Pb2BaS3 [Immm] / r2SCAN+rVV10 / ΔHf -1.25 eV per atom
MnInAlS4 [Imma] / r2SCAN / ΔHf -1.01 eV per atom
CuYCaTe2Se [Cmcm] / r2SCAN+rVV10 / ΔHf -1.47 eV per atom
CuPt4PdCo2 [P4mm] / r2SCAN / ΔHf -0.13 eV per atom
ZrCuAgS3 [Pnma] / r2SCAN / ΔHf -1.00 eV per atom
K4Br2ClF [Imma] / r2SCAN+rVV10 / ΔHf -2.24 eV per atom
Hg2ZrMg [P4/mmm] / r2SCAN / ΔHf -0.25 eV per atom
RbHoSeS [R3m] / r2SCAN+rVV10 / ΔHf -2.10 eV per atom
ZnPt5Mg2Si2 [P4/mbm] / r2SCAN / ΔHf -0.70 eV per atom
GaSr2O3Cl [P4/nmm] / r2SCAN / ΔHf -2.74 eV per atom
IrNa4O5 [I4] / r2SCAN / ΔHf -1.40 eV per atom
Zr6Ba2PCl17 [I4/m] / r2SCAN+rVV10 / ΔHf -2.27 eV per atom